First-principles data

Zr4CN3 (Pm-3m) / r2SCAN / net moment: 0.0 μB/atom
Sc2GaSi2 (P4/mbm) / r2SCAN / net moment: 0.0 μB/atom
CsTa9W4GaBi4 (Pmmm) / r2SCAN / net moment: 0.0 μB/atom
RbYPt4 (R-3m) / PBEsol / net moment: 0.0 μB/atom
LiBa24Sb6I29 (Cm) / r2SCAN / net moment: 0.0 μB/atom
Pt4Au3In (P4/mmm) / r2SCAN / net moment: 0.0 μB/atom
half-Heusler HfPtGe (F-43m) / r²SCANh / net moment: 0.0 μB/atom
KLiC2 (Pmmn) / r2SCAN / net moment: 0.0 μB/atom
lanthanum metal (P4_132) / r²SCAN+rVV10 / net moment: 0.1 μB/atom
Pd3Te2 (Cmcm) / r²SCAN+rVV10 / net moment: 0.0 μB/atom
SiOS3 (I-4) / r²SCAN+rVV10 / net moment: 0.0 μB/atom
Yb2NiCdSn2 (Pmc21) / r2SCAN / net moment: 0.0 μB/atom
SrIrO4 (Pnma) / r2SCAN / net moment: 0.0 μB/atom
Y7Ni4Sb3Te6 (P31m) / r²SCAN+rVV10 / net moment: 0.0 μB/atom
Ti8O2N3 (C2/m) / r2SCAN / net moment: 0.0 μB/atom
CsNb16V9Cr12Si6Sb2 (P-6m2) / r2SCAN / net moment: 0.0 μB/atom
MoAlGe (Fdd2) / r2SCAN / net moment: 0.0 μB/atom
La11AgNb4O28 (P1) / HSE06 / net moment: 0.0 μB/atom
IrCu3 (P6_3/mcm) / r2SCAN (remark: the magnetic order is undecided) / net moment: 0.0 μB/atom
TaNi4RhTe2 (I4/mmm) / r2SCAN / net moment: 0.0 μB/atom
BaIrSn2Ge (I4mm) / r2SCAN / net moment: 0.0 μB/atom
Ti16NiPt16Ge16 (I-43m) / r2SCAN / net moment: 0.0 μB/atom
Co3RhIr2 (P-62m) / r2SCAN / net moment: 1.3 μB/atom
sodium bismuth disulfide (C2/c) / r²SCAN+rVV10 / net moment: 0.0 μB/atom
ZnAlAsSe (R3m) / r²SCAN+rVV10 / net moment: 0.0 μB/atom
delta-gallium sesquioxide / HSE06 / net moment: 0.0 μB/atom
La2ThV2N6 (I4/mmm) / PBEsol / net moment: 0.0 μB/atom
Y10O9(O2)6 (P1) / r²SCAN+rVV10 / net moment: 0.0 μB/atom
GdBiO3 (P4_2/m) / r2SCAN (remark: the magnetic order is undecided) / net moment: 0.0 μB/atom
LiCa7Mn8Te8O48 (P312) / r²SCAN+U (remark: the magnetic order is undecided) / net moment: 0.3 μB/atom
BaV15F48 (P-1) / r²SCAN+U (remark: the magnetic order is undecided) / net moment: 0.5 μB/atom
FePt4 (I4/m) / r2SCAN / net moment: 1.0 μB/atom